DFT results

r2SCAN+D3(BJ) gives an As atom occupying a N lattice site (As_N) (next to 1 Ta and 5 Zr) in Zr₅TaN₆ (space group Pm) (site fraction 1/12) a D(E) averaged from about 0.4 eV below to about 0.4 eV above E_F of 0.320 states/eV per atom.

optPBE-vdW predicts that LaCu₂O₄ (space group I4₁/a) has a D(E) averaged from about 0.4 eV below to about 0.4 eV above E_F of 0.391 states/eV per atom, a spin polarisation of the electronic states near the Fermi level of 11.53 % and a max. atomic spin moment m_s of 0.239 μ_B.

DFT (r2SCAN) gives a Ge atom occupying a Ga lattice site (Ge_Ga) (site 2 of 2) in Ti₁₂ZnGa₃ (space group P4/mmm) (site fraction 1/6) a D(E) averaged from about 0.4 eV below to about 0.4 eV above E_F of 1.074 states/eV per atom.

DFT (r2SCAN) predicts that TaW₃S₂Se₆ (space group P-6m2) has a D(E) averaged from about 0.4 eV below to about 0.4 eV above E_F of 0.169 states/eV per atom.

HISS gives an I atom occupying a Te lattice site (I_Te) in Sc₇Te (space group Cmcm) (site fraction 1/4) a D(E) averaged from about 0.4 eV below to about 0.4 eV above E_F of 0.772 states/eV per atom.

DFT-PBEsol gives a neutral In-on-Bi antisite (In_Bi) (next to 8 Bi and 4 Ca) in Ca₂InBi₅ (space group I4/mmm) (cell size N_atoms = 32) a D(E) averaged from about 0.4 eV below to about 0.4 eV above E_F of 0.489 states/eV per atom.

hybrid DFT (HSE06) gives a neutral Cu vacancy (V_Cu) (14-fold site) in Mg₅RhCu₄ (space group P4/mmm) (cell size N_atoms = 40) a D(E) averaged from about 0.4 eV below to about 0.4 eV above E_F of 0.262 states/eV per atom.

SG4 gives Y₄Cu₂ZnGa (space group R-3m) a D(E) averaged from about 0.4 eV below to about 0.4 eV above E_F of 0.859 states/eV per atom.

DFT-PBEsol predicts that a neutral Sr vacancy (V_Sr) (site 1 of 2) in Sr₂NiGe (space group R3m) (cell size N_atoms = 28) has a D(E) averaged from about 0.4 eV below to about 0.4 eV above E_F of 0.856 states/eV per atom.

DFT (r2SCAN) gives TaPd₂Cu (space group P4/mmm) a D(E) averaged from about 0.4 eV below to about 0.4 eV above E_F of 0.583 states/eV per atom.

HISS predicts that a Ge atom occupying a Sn lattice site (Ge_Sn) in Ba₂Ir₂SnSi (space group P4mm) (site fraction 1/4) (remark: doubtful: it relaxed to a cell whose proportions differ from the given one's by over 8%) has a D(E) averaged from about 0.4 eV below to about 0.4 eV above E_F of 0.482 states/eV per atom.

DFT-PBEsol predicts that NbTi3Si3Ge (space group Pm) has a D(E) averaged from about 0.4 eV below to about 0.4 eV above E_F of 0.596 states/eV per atom.

DFT (r2SCAN) predicts that Bi substituting for Ru in RuN2 (space group Pnnm) (1 in 8) has a D(E) averaged from about 0.4 eV below to about 0.4 eV above E_F of 0.366 states/eV per atom.

DFT (r2SCAN) predicts that LaScNiP2 (space group P63mc) (remark: doubtful: the average over energy may be far from the value at the Fermi level itself, and can even change the other way) has a D(E) averaged from about 0.4 eV below to about 0.4 eV above E_F of 0.201 states/eV per atom.

r2SCAN+rVV10 predicts that a Cd atom occupying an In lattice site (Cd_In) in Mg₂RuIn (space group P6₃/mmc) (site fraction 1/8) has a D(E) averaged from about 0.4 eV below to about 0.4 eV above E_F of 0.501 states/eV per atom.

DFT-PBEsol gives tistarite (titanium(III) oxide) a D(E) averaged from about 0.4 eV below to about 0.4 eV above E_F of 0.588 states/eV per atom.

DFT-PBEsol predicts that Mg₃Pd₃Ga₂ (space group Cmcm) has a D(E) averaged from about 0.4 eV below to about 0.4 eV above E_F of 0.349 states/eV per atom.

DFT (LDA) gives a neutral Ga vacancy (V_Ga) (site 3 of 5) in Sc₃ZrGa₁₂ (space group P4/mmm) (cell size N_atoms = 32) a D(E) averaged from about 0.4 eV below to about 0.4 eV above E_F of 0.376 states/eV per atom.

DFT-PBEsol predicts that an Au atom occupying a Cu lattice site (Au_Cu) (site 1 of 2) in PdNi₄Cu₃ (space group P2/c) (site fraction 1/12) has a D(E) averaged from about 0.4 eV below to about 0.4 eV above E_F of 1.232 states/eV per atom, a spin polarisation of the electronic states near the Fermi level of -44.05 %, a cell spin magnetic moment of 7.774 μ_B and a max. atomic spin moment m_s of 0.507 μ_B.

hybrid DFT (HSE06) predicts that an Ir atom occupying a Rh lattice site (Ir_Rh) (next to 1 Au and 6 La) in La₆Rh₂CoAu (space group R3) (site fraction 1/8) has a D(E) averaged from about 0.4 eV below to about 0.4 eV above E_F of 0.684 states/eV per atom.

BEEF-vdW predicts that a Ga atom occupying a Sn lattice site (Ga_Sn) (site 2 of 4) in Sn₄Si₃Ge₅ (space group Cm) (x_Ga = 25%) has a D(E) averaged from about 0.4 eV below to about 0.4 eV above E_F of 0.202 states/eV per atom.

r2SCAN+SOC gives SrCu (space group Pnma) a D(E) averaged from about 0.4 eV below to about 0.4 eV above E_F of 0.540 states/eV per atom.

DFT-PBEsol predicts that a neutral Pt vacancy (V_Pt) (site 2 of 2) in Pt₄AgZn₅ (space group P4/mmm) (cell size N_atoms = 40) has a D(E) averaged from about 0.4 eV below to about 0.4 eV above E_F of 0.245 states/eV per atom.

DFT (r2SCAN) gives a neutral Sb vacancy (next to 10 Zr) in Zr10MnSb5 (space group C2) (32-atom cell) a D(E) averaged from about 0.4 eV below to about 0.4 eV above E_F of 0.820 states/eV per atom, a spin polarisation of the electronic states near the Fermi level of 5.07 %, a cell spin magnetic moment of 5.266 μ_B and a max. atomic spin moment m_s of 3.647 μ_B.

r2SCAN+rVV10 predicts that a Ce atom occupying a Ti lattice site (Ce_Ti) (6-fold site) in epsilon-titanium monoxide (x_Ce = 11.1%) (remark: doubtful: the average over energy may be far from the value at the Fermi level itself, and can even change the other way) has a D(E) averaged from about 0.4 eV below to about 0.4 eV above E_F of 0.448 states/eV per atom.

DFT (r2SCAN) predicts that Hf substituting for Sr (site 2 of 2) in Sr3TaAl2O9 (space group P-3m1) (1 in 9) has a D(E) averaged from about 0.4 eV below to about 0.4 eV above E_F of 0.288 states/eV per atom.

hybrid DFT (HSE06) gives a neutral Ba vacancy (V_Ba) (7-fold site) in Ba₄Zn₃ (space group R-3m) (cell size N_atoms = 28) a D(E) averaged from about 0.4 eV below to about 0.4 eV above E_F of 0.900 states/eV per atom.

DFT-PBEsol predicts that a Ti atom occupying a Sc lattice site (Ti_Sc) (next to 3 As, 3 Ga and 2 Sc) in Sc₁₀Ga₃As₃ (space group P-62m) (x_Ti = 5%) (remark: doubtful: the average over energy may be far from the value at the Fermi level itself, and can even change the other way) has a D(E) averaged from about 0.4 eV below to about 0.4 eV above E_F of 0.795 states/eV per atom.

hybrid DFT (HSE06) predicts that a neutral Mo vacancy (V_Mo) (site 3 of 5) in WMo₁₁ (space group Immm) (cell size N_atoms = 24) has a D(E) averaged from about 0.4 eV below to about 0.4 eV above E_F of 0.529 states/eV per atom.

rMS-RPBEl predicts that CaLa₂CrO₆ (space group R-3) (remark: doubtful: the run may have ended in a false, metastable or unconverged electronic or spin state) has a D(E) averaged from about 0.4 eV below to about 0.4 eV above E_F of 0.348 states/eV per atom.

r2SCAN+rVV10 predicts that a vanadium atom occupying a Ta lattice site (site 1 of 2) in Ta₂WMoS₈ (space group P3m1) (site fraction 1/6) (remark: doubtful: the run may have ended in a false, metastable or unconverged electronic or spin state) has a D(E) averaged from about 0.4 eV below to about 0.4 eV above E_F of 0.211 states/eV per atom, a spin polarisation of the electronic states near the Fermi level of -1.47 % and a cell spin magnetic moment of 1.727 μ_B.

DFT-PBEsol gives a neutral Fe vacancy (V_Fe) in FePd₂Ni₅ (space group Pbam) (cell size N_atoms = 32) a D(E) averaged from about 0.4 eV below to about 0.4 eV above E_F of 1.268 states/eV per atom, a spin polarisation of the electronic states near the Fermi level of -55.21 % and a max. atomic spin moment m_s of 2.983 μ_B.